Computed values

Compound, Symmetry, Case, Method, Remark, Result
Ti2N (dititanium nitride), "P42/mnm, #136", interstitial molybdenum diffusion, DFT-r2SCAN, "not checked against measurements; a lower, disordered structure isn't counted", "migration energy along [001] 0.41 eV; migration energy for three-dimensional diffusion 0.83 eV; transition-state solution energy of Mo, highest saddle, vs. elemental bulk Mo 6.50 eV"
bare TiN(100), -, "bis(tert-butylimido)bis(dimethylamido)molybdenum adsorbed on a full inhibitor layer of ethanol (bound by EtOH → C2H5O* + ½ H2; 6.7 per nm²), 1.78 nm² cell, gas at 10 Pa", transition-state theory on r²SCAN+rVV10, not checked against measurements; with estimated vibrations, "base-10 logarithm of the equilibrium fractional coverage of the intact adsorbate at 250 °C, without reactions -10.5"
gaseous RuO4, -, name: ruthenium tetroxide, B2GP-PLYP-D3(BJ)//ωB97X-D3(BJ), not checked against measurements, VEA 1.71 eV; EA_adiab 2.46 eV
gas-phase fragmentation of the loose ion–neutral complex InCl3(AsH3)⁻ to Cl⁻ + InCl2(AsH3), -, -, ωB97M-V//ωB97X-D3(BJ), not checked against measurements, reaction energy for dissociation at 0 K 2.33 eV
"amorphous Si3N4 film surface with NH2 and NH site densities of 4.3 and 4.3 nm⁻², respectively", -, "reaction [C6H4N3]* + Ru(tmm)(CO)3 → [C6H4N3]Ru(tmm)(CO)2* + CO (Ru(tmm)(CO)3 = tricarbonyl(trimethylenemethane)ruthenium) at a full inhibitor layer of benzotriazole (bound by benzotriazole + NH2* → C6H4N3* + NH3; 3.4 per nm²), less one molecule per cell,, 1.16 nm² cell, gas at 10 Pa", transition-state theory on ωB97M-V//r²SCAN+rVV10, "not checked against measurements; from a constrained structure, not a true saddle; its edge-sharing tetrahedra may be unusually reactive; one patch of a glass that a learned potential made; the slab has a lower form; with estimated vibrations", "log10 of the site-normalised net rate (s⁻¹) at 150 °C, parallel reactions not considered -13.1; log10 of the site-normalised net rate (s⁻¹) at 250 °C, parallel reactions not considered -10.7; log10 of the site-normalised net rate (s⁻¹) at 350 °C, parallel reactions not considered -9.0"
rhombohedral aluminium trifluoride, -, zinc dopant on an aluminum site (Zn_Al), DD-RSH-CAM, a lower state may be missing; this method missed its lab check on levels, emission bandwidth at 300 K for electron capture by a center of charge 0 1.05 eV
substitutional Mg on Si sites at the Σ11 (113)[1-10] STGB in fluorite CoSi2, -, 2.13 solute atoms per nm², r²SCAN + Landauer transport, this method missed its lab check on pure metals' clean boundaries; may not be converged, increase in resistance-area product over the clean boundary -0.53 fΩ m²; AR 1.45 fΩ m²; 1 − T̄ (T̄ = mean electron transmission probability) 53.8 %; G/A (Landauer) 0.3703 ×10¹⁵ S/m²
bare (0001) face of ruthenium, -, "reaction [C6H5N]H* + Ta(NtBu)(NMe2)3 → [C6H5N]Ta(NtBu)(NMe2)2* + HNMe2 (Ta(NtBu)(NMe2)3 = (tert-butylimido)tris(dimethylamido)tantalum) at a full inhibitor layer of aniline (bound by aniline → C6H6N* + ½ H2; 1.9 per nm²), 1.57 nm² cell, gas at 10 Pa", transition-state theory on optB88-vdW//r²SCAN+rVV10, not checked against measurements; with estimated vibrations, "log10 of the site-normalised net rate (s⁻¹) at 150 °C, parallel reactions not considered -0.8; log10 of the site-normalised net rate (s⁻¹) at 250 °C, parallel reactions not considered -2.0; log10 of the site-normalised net rate (s⁻¹) at 350 °C, parallel reactions not considered -2.7"
gas-phase reaction SnBr4 + NH3 → SnBr3(NH2) + HBr, -, -, transition-state theory on PBE0-D3(BJ), not checked against measurements; the saddle lies below the separated products; the barrier from the reactants' complex may be much higher, base-10 logarithm of the per-molecule reaction rate in s⁻¹ at 200 °C and p(co-reactant) = 100 Pa -3.8; base-10 logarithm of the per-molecule reaction rate in s⁻¹ at 300 °C and p(co-reactant) = 100 Pa -2.5; base-10 logarithm of the per-molecule reaction rate in s⁻¹ at 400 °C and p(co-reactant) = 100 Pa -1.6
stepped H-terminated 4H-SiC(0001) surface with bilayer-high steps, -, "reaction Al(CH3)3(g) + H* → Al(CH3)2* + CH4(g) (exchange with a surface group; the two bonds swap partners) at a surface C atom at a step's edge, 2.62 nm² cell", ωB97M-V//r²SCAN+rVV10, not checked against measurements, "adsorption energy of the reactant before it reacts (negative values mean binding) -0.53 eV; ΔE_rxn from the separated reactants to the separated products -0.70 eV; reaction energy to the adsorbed product state, referenced to the separated reactants, before desorption -0.83 eV; energy required to desorb the gaseous product 0.13 eV"
diamond cubic Si, Fd-3m, "interstitial Pt, charge +1, spin 1/2, about C2h symmetry", PBEsol on HSE06 geometries, probably depends on the cell's size, total net spin on platinum atoms 0.03 electrons; total net spin on silicon atoms 0.97 electrons
Al3Zr (zirconium trialuminide), "I4/mmm, #139", "randomly placed Al vacancies, D023 structure, 12.0 per 100 lattice sites, or 16% of the Al sites, atoms at rest, averaged over directions", r²SCAN + Kubo-Greenwood on PBEsol geometries, "not checked against measurements; a cell changed shape, which a film might not allow; not fully relaxed", ρ_0 180 μΩ·cm; concentration-normalised residual resistivity of the defects 15 μΩ cm per % of sites